Simulation summary

HSE06 predicts that the (110) surface of Sc4PdGa3 (P4/mmm) (7.0 Å film) (remark: doubtful: the k-mesh, or the interpolation on it, may be too coarse) has a work function of 3.89 eV.

LDA gives a slab model of the (100) surface of YTe2 (~11 Å thick) a work function of 5.44 eV.

r²SCAN gives the (100) surface of CaNi2In2 (I4/mmm) (6.5 Å film) a work function of 4.09 eV.

LDA predicts that a (11-20)-oriented surface of CoAuAgSn2 (P3m1) (film thickness 8.7 Å) (remark: doubtful: the cells may differ in a second way, such as a distortion that only some of them made, so their differences needn't come from the stated change) has a work function of 4.35 eV.

HSE06 predicts that the (010) surface of SrNi2Ga2 (Fddd) (7.8 Å film) has a work function of 3.46 eV.

MS-B86bl predicts that a (1 0 0)-oriented surface of Ca3Mg2Al7 (C2/m) (film thickness 13.8 Å) has a work function of 3.22 eV.

HSE06 gives a (10-10)-oriented surface of AuZn5 (P-62m) (film thickness 16.5 Å) a work function of 3.70 eV.

PBEsol predicts that the (110) surface of IrRhAl2 (Fm-3m) (8.4 Å film) has a work function of 5.05 eV.